Computed values

rhombohedral Al₈AsP₃Sb₄ (R3m, rhombohedral) by GLLB-SC => calculated smallest direct gap 1.108 eV
monoclinic Li₅AuCl₆ (C2/m, monoclinic) by HSE06@PBE => calculated smallest direct gap 4.397 eV
WMoSe2Te2 (P3m1) by optB88-vdW => calculated smallest direct gap 1.190 eV
tetragonal CdSnO₂ (P4mm, tetragonal), pressure: 2 GPa by HSE06@PBE => calculated smallest direct gap 1.567 eV
hexagonal CdSe, under uniaxial strain of +0.5% in the [0001] direction by PBEsol+D3(BJ) => calculated smallest direct gap 0.774 eV [lab value: unstrained CdSe (P63mc): band gap 1.7 eV (300 K)]
Pb2HfTiO6 (Pmm2), -2% biaxial strain in the (001) plane by RPBE => calculated smallest direct gap 2.425 eV
trigonal PbSnSeTe (P3m1, trigonal) by PBEsol0 => calculated smallest direct gap 1.794 eV
t-ZrO₂ by WC => calculated smallest direct gap 4.020 eV [lab value: ZrO2 (tetragonal, P42/nmc): smallest direct gap 5.87 eV (film, nanostructure, 5 nm layers in Al2O3 nanolaminate, Al2O3 absorption subtracted, optical transmission and reflection)]